Computed values

compound  space group  method  shear modulus (Hill average) [GPa]  Young's modulus (Hill average) [GPa]  elastic constant C11 [GPa]  elastic constant C12 [GPa]  elastic constant C13 [GPa]  elastic constant C33 [GPa]  experimental value
Si  P43212  GFN1-xTB (tight binding)  40.50  100.7  145.1  37.81  37.85  87.46  Si (Fd-3m): shear modulus = 66.6 GPa (isotropic aggregate from single-crystal data); Si (phase not stated): Young's modulus = 160 GPa (membrane material)